Simulation summary

La2AgAl2 (C2/m, No. 12)
functional: r2SCAN
ρλ along the worst axis: 29.6 ×10⁻¹⁶ Ω m²

W2CoIr5 (Amm2, No. 38)
functional: r2SCAN
ρλ along the worst axis: 27.5 ×10⁻¹⁶ Ω m²